Compound; Case; Method; Remark; ¹⁷O C_Q [MHz]
gallium zinc oxide (amorphous, 1 Ga per 1 Zn); "O atom (bonded to 2 Ga and 1 Zn; 3.54 Å from the defect) at an O vacancy with one H 3.9 Å away (charge -1; as H on metal; the missing O was bonded to 3 Ga; the metals nearest to the vacant site are Ga at 1.3 Å, Ga at 1.5 Å, Zn at 1.8 Å, Zn at 3.2 Å and Zn at 3.3 Å)"; LAK on r2SCAN geometries; "such values missed their lab check; a learned potential made the glass; metals trap two of the electrons"; 5.24
indium zinc oxide (amorphous, 1 In per 2 Zn); O atom (bonded to 2 In and 1 Zn at 1.91 to 2.12 Å), defect-free, melt-quenched sample 4; HSE06 on r2SCAN geometries; "such values missed their lab check; a learned potential made the glass"; 5.80